{"formula": "Zn₃As₂", "sg": "R-3c", "xc": "r2SCAN", "average DOS within approximately ±0.2 eV of the Fermi level [states/eV per atom]": 0.034}
{"formula": "Ca2GeAs2", "sg": "Cmc21", "xc": "PET-OMat-S (machine-learned potential)", "lowest ω_opt(Γ) (< 0 if imaginary) [cm-1]": 57.19}
{"formula": "Cu₃Pt₅", "sg": "Cmmm", "xc": "PBEsol+SOC", "average DOS within approximately ±0.2 eV of the Fermi level [states/eV per atom]": 0.895}
{"formula": "trigonal Se", "case": "applied [11-20]–[0001] shear of +4.5%", "xc": "HSE06+D3", "average distance from each atom to its closest neighbor [Å]": 2.348, "smallest first-neighbour distance of selenium [Å]": 2.348, "maximum first-shell Se–neighbour separation r_max [Å]": 2.350}
{"formula": "Al₂LuMg₃N₃O₃", "sg": "C2/m", "xc": "PBEsol", "elastic-constant Debye temperature TD [K]": 769.2}
{"formula": "Cd₇MgSeTe₇", "sg": "Pmm2", "xc": "HSE06", "mean atomic volume [A^3/atom]": 34.3}
{"formula": "NiMn₂PdPt₂Fe₂", "sg": "C2/m", "xc": "r2SCAN", "compression modulus [GPa]": 177}
{"formula": "MoRuCo", "sg": "P63/mmc", "case": "+1.5% uniaxial strain along [1-100]", "xc": "MACE-MPA-0 (machine-learned potential)", "E_strained − E_unstrained [meV per atom]": 3.031, "uniaxial stress (tension positive) [GPa]": 4.774}